Simulation summary

Sc<sub>2</sub>TiVO<sub>6</sub> (space group R3, no. 146), hafnium at the scandium position (site 2 of 2), 25% Hf; r2SCAN (remark: not the ground state); unit cell dimension a 5.230 angstrom; c lattice constant 14.14 angstrom; average distance from the impurity site to the 6 nearest atoms 2.102 angstrom; relative change in volume per atom 1.863 %
Ba<sub>2</sub>Au<sub>2</sub>SnAs (space group P-6m2, no. 187), neutral arsenic vacancy, 24-atom cell; r2SCAN; avg. 1NN radial relaxation around the defect (+ outward, − inward) 0.267 angstrom; maximum host-atom displacement Δr<sub>max</sub> 0.267 angstrom
Co2PtNi3Al6 (space group P2/m), (100) surface, 18.3 Å film; r²SCAN+rVV10 (remark: doubtful: it includes the strain energy of another functional's geometry); γ<sub>surf</sub> 2.22 J m⁻²
In7Ag (space group P-6m2); PET-OMat-S (machine-learned potential) (remark: doubtful: the cell and its end members may not have kept one structure); enthalpy of mixing ΔH<sub>mix</sub> with respect to pure P63/mmc silver and P63/mmc indium 23.38 meV per atom